We ran r2SCAN+rVV10 on rhombohedral Cd<sub>3</sub>Ga<sub>2</sub>Se<sub>6</sub> (space group R3) and found that its net spin moment is 0.0 μB per atom.
We ran r²SCAN on rhombohedral Ti<sub>8</sub>C<sub>5</sub> (space group R-3m) and found that its net spin moment is 0.0 μB per atom.
We ran r²SCAN on Fe7Al3 (space group C2/m) and found that its net spin moment is 1.7 μB per atom.
We ran r²SCAN on monoclinic Hf<sub>2</sub>CoAs (space group P2<sub>1</sub>/m) and found that its net spin moment is 0.0 μB per atom.
When orthorhombic lanthanum dititanate (space group Cmc2<sub>1</sub>) is calculated with r²SCAN, the net spin moment is 0.0 μB per atom.
We ran HSE on LiCaCrF6 (space group P-31c) (remark: the magnetic order is undecided) and found that its net spin moment is 0.3 μB per atom.
We ran r²SCAN on rhombohedral Pd<sub>4</sub>Al<sub>3</sub>Ge (space group R3) and found that its net spin moment is 0.0 μB per atom.
When trigonal ScHf<sub>2</sub>N<sub>3</sub> (space group P-3m1) is calculated with r²SCAN, the net spin moment is 0.0 μB per atom.
We ran r²SCAN on hexagonal Gd<sub>5</sub>Pb<sub>3</sub> (space group P6<sub>3</sub>/mcm) and found that its net spin moment is 4.8 μB per atom.
We ran r2SCAN+rVV10 on orthorhombic RbCu<sub>2</sub>I<sub>3</sub> (space group Cmcm) and found that its net spin moment is 0.0 μB per atom.
When triclinic Fe<sub>3</sub>Ga<sub>3</sub>Si<sub>2</sub> (space group P-1) is calculated with r²SCAN, the net spin moment is 0.0 μB per atom.
We ran r2SCAN+rVV10 on monoclinic Zn<sub>3</sub>Al<sub>2</sub>Te<sub>6</sub> (space group C2) and found that its net spin moment is 0.0 μB per atom.
When KInO2 (space group R-3m) is calculated with r2SCAN+rVV10, the net spin moment is 0.0 μB per atom.
When monoclinic Th<sub>2</sub>B<sub>2</sub>C<sub>3</sub> (space group C2/m) is calculated with r²SCAN, the net spin moment is 0.0 μB per atom.
When cubic Fe<sub>21</sub>Al<sub>2</sub>B<sub>6</sub> (space group Fm-3m) is calculated with r²SCAN, the net spin moment is 1.7 μB per atom.
We ran r²SCAN on tetragonal Li2SrSiTe4 (space group I-42m) and found that its net spin moment is 0.0 μB per atom.